{"compound": "Ti₂CoPt₂CuZn₂", "space_group": "P4̄m2, No. 115", "method": "r2SCAN", "Fermi-level DOS including spin-orbit effects [per eV per atom]": 0.49, "cohesive energy E_c including the spin-orbit interaction [eV per atom]": 4.47}
{"compound": "TlMn₂SnO₆", "space_group": "P1, No. 1", "method": "r2SCAN+U", "effective mass of electrons at an angle of 15° to [11̄0] [m₀]": 0.30, "electron effective mass at 19° from c* [m₀]": 0.31, "effective mass of electrons at an angle of 12° to [110] [m₀]": 0.33}
{"compound": "Ba₂N₂Te", "space_group": "C2/c, No. 15", "method": "r2SCAN+rVV10", "absolute value of the spin moment μ_S at the N site (SOC included) [Bohr magnetons]": 0.24}
{"compound": "Y3Pt4Al7", "space_group": "C2/m", "method": "r2SCAN", "stiffness matrix element C46 [GPa]": -1.5}
{"compound": "V₄MnFe", "space_group": "C2/m, No. 12", "method": "r2SCAN", "net magnetic moment μ [μB/atom]": 0.00}
{"compound": "ZrCu3Si2", "space_group": "C2/m", "method": "r2SCAN", "⟨V_Bader⟩(Zr) [Å3]": 14.5, "⟨V_Bader⟩(Cu) [Å3]": 12.5, "⟨V_Bader⟩(Si) [Å3]": 16.0}
{"compound": "BaY₂S₄", "space_group": "Cmcm, No. 63", "method": "r2SCAN+rVV10", "electron effective mass along the a axis [m₀]": 0.30, "electron effective mass along [010] [m₀]": 0.61, "c-axis electron effective mass [m₀]": 1.1}
{"compound": "MgAu₈Ge₂", "space_group": "C2/m, No. 12", "method": "r2SCAN", "formation energy from the elements [eV per atom]": -0.06}
{"compound": "Rb₄HI₃", "space_group": "P2/c, No. 13", "method": "r2SCAN+rVV10", "⟨V_Bader⟩(Rb) [Å3]": 31.9, "⟨V_Bader⟩(H) [Å3]": 30.9, "⟨V_Bader⟩(I) [Å3]": 62.8}
{"compound": "FeCuP₆", "space_group": "C2/m, No. 12", "method": "r2SCAN", "formation energy from the elements [eV per atom]": -0.18}
{"compound": "YScNiZn", "space_group": "F4̄3m, No. 216", "method": "r2SCAN", "volume-normalized absorption cross section of a small nanosphere in water (400–700 nm) [μm²/μm³]": 22, "volume-normalized absorption cross section of a small nanosphere in water (700–1350 nm) [μm²/μm³]": 11}
{"compound": "CsKZrS₃", "space_group": "C2/c, No. 15", "method": "r2SCAN+rVV10", "hole mass 15° off the c-axis [m₀]": 0.84, "m* of holes at 15° from the normal to (100) [m₀]": 1.7}
{"compound": "Zr₄AgIn₃", "space_group": "I4/mmm, No. 139", "method": "r2SCAN", "stiffness matrix element C11 [GPa]": 142, "stiffness matrix element C12 [GPa]": 75.7, "stiffness matrix element C13 [GPa]": 88.8, "stiffness matrix element C33 [GPa]": 138, "stiffness matrix element C44 [GPa]": 77.6, "stiffness matrix element C66 [GPa]": 19.1}
{"compound": "YSiF₇", "space_group": "P2₁, No. 4", "method": "r2SCAN", "volume [Å³ per atom]": 12.3}
{"compound": "Ni₃Ga₂S₂", "space_group": "R3̄m, No. 166", "method": "r2SCAN", "Im ε_inter at ħω = 3 eV": 11, "Im ε_inter at ħω = 5 eV": 6.9}
{"compound": "SrTiTeO₆", "space_group": "P312, No. 149", "method": "HSE06", "calculated bandgap [eV]": 4.30}
{"compound": "SrCa₂LaIr", "space_group": "P4/mmm, No. 123", "method": "r2SCAN", "stiffness matrix element C11 [GPa]": 57.8, "stiffness matrix element C12 [GPa]": 15.4, "stiffness matrix element C13 [GPa]": 20.5, "stiffness matrix element C33 [GPa]": 99.9, "stiffness matrix element C44 [GPa]": 18.1, "stiffness matrix element C66 [GPa]": 11.9}
{"compound": "ZrPd₆Cu", "space_group": "P4/mmm, No. 123", "method": "r2SCAN", "ω_p [eV]": 4.23, "Fermi velocity v_F (rms) [×10⁵ m/s]": 4.00, "interconnect figure of merit ρλ [×10⁻¹⁶ Ω m²]": 12.9, "lowest free-carrier plasma energy [eV]": 3.88, "maximum Drude plasma frequency [eV]": 4.39, "resistivity scaling figure of merit ρλ for the best axis [×10⁻¹⁶ Ω m²]": 12.1}
{"compound": "Cu7Ag", "space_group": "P-1", "method": "r2SCAN", "formation energy from the elements [eV per atom]": 0.06}
{"compound": "TiV₂Pd₉", "space_group": "P4/mmm, No. 123", "method": "r2SCAN", "N_3d(E_F) of Ti in states/(eV·Ti atom)": 0.45, "N_3d(E_F) of V in states/(eV·V atom)": 1.60, "N_4d(E_F) of Pd in states/(eV·Pd atom)": 0.24}
{"compound": "Mn3Ni4Al", "space_group": "I4/mmm", "method": "r2SCAN", "color coordinate L*": 73, "CIELAB a* (+ red, − green)": 1, "CIELAB b* (+ yellow, − blue)": 5, "CIELAB chroma C*": 5}
{"compound": "SrPt2InSb", "space_group": "P21/m", "method": "r2SCAN", "incompressibility [GPa]": 96}
{"compound": "CaRuRhC2", "space_group": "I-4m2", "method": "r2SCAN", "wavelength of the dip in reflectivity [nm]": 430, "reflectivity at the dip wavelength [%]": 34}
{"compound": "SrPa₂N₄", "space_group": "Cmcm, No. 63", "method": "r2SCAN", "c-axis hole mass m_h,c [m₀]": 0.56, "effective mass of holes in the a direction [m₀]": 3.1, "m_h* (∥ b) [m₀]": 4.8}